According to rev-vdW-DF2//r2SCAN+rVV10, the reaction [C2H3O2]* + Ru(tmm)(CO)3 → [C2H3O2]Ru(tmm)(CO)2* + CO (Ru(tmm)(CO)3 = tricarbonyl(trimethylenemethane)ruthenium) at a full inhibitor layer of acetic acid (bound by AcOH + OH* → C2H3O2* + H2O; 5.4 per nm²), less one molecule per cell, on amorphous Al2O3 with 7.2 OH per nm² (1.11 nm² cell) (remark: not checked against measurements; an unconfirmed saddle; one patch of a glass that a learned potential made; the reference layer relaxed to a lower form; the slab has a lower form) has an apparent barrier (transition state vs. separated reactants) of 1.41 eV and a barrier height measured from the adsorbed state of 1.90 eV.
At the r2SCAN+rVV10 level, the reaction Hf(OiPr)4 → C12H27HfO4* + H* (by C-H scission; Hf(OiPr)4 = tetraisopropoxohafnium) at a full inhibitor layer of butanethiol (bound by BuSH → C4H9S* + ½ H2; 5.7 per nm²) on bare Ru(0001) (1.57 nm² cell) (remark: not checked against measurements; from a constrained structure, not a true saddle; the inhibitors move aside, over an unknown barrier) shows an apparent barrier (transition state vs. separated reactants) of 2.81 eV, a barrier height measured from the adsorbed state of 3.66 eV and an inhibitor-induced shift in transition-state energy (inhibited minus uninhibited surface, each at its best site) of 5.61 eV.
According to optB88-vdW//r2SCAN+rVV10, the reaction O-H* + HfCp2Me2 → O-Hf(C5H5)2Me* + CH4 (HfCp2Me2 = bis(cyclopentadienyl)dimethylhafnium) at a full inhibitor layer of (dimethylamino)trimethylsilane (bound by SiMe3(NMe2) + H* → SiC3H9* + C2H7N; 2.5 per nm²), less one molecule per cell, on amorphous HfO2 with 6.7×10¹⁴ OH/cm² (slab cell with a surface area of 1.19 nm²) (remark: not checked against measurements; one patch of a glass that a learned potential made) has an apparent barrier (transition state vs. separated reactants) of -0.03 eV, a barrier height measured from the adsorbed state of 1.25 eV, an inhibitor-induced shift in transition-state energy (inhibited minus uninhibited surface, each at its best site) of 0.43 eV, a reaction energy from the separated reactants to the adsorbed products of -1.84 eV and an energy of the separated products relative to the separated reactants of -2.14 eV.
At the rev-vdW-DF2//r2SCAN+rVV10 level, the reaction HfCl4 → HfCl3* + Cl* at a full inhibitor layer of ethanol (bound by EtOH → C2H5O* + ½ H2; 6.7 per nm²) on W (110), bare (slab cell with a surface area of 1.48 nm²) (remark: not checked against measurements; includes a rearrangement of the surface; the inhibitors move aside, over an unknown barrier; the top may be a constrained point on the way into the layer) shows an apparent barrier (transition state vs. separated reactants) of 0.92 eV and an inhibitor-induced shift in transition-state energy (inhibited minus uninhibited surface, each at its best site) of 3.54 eV.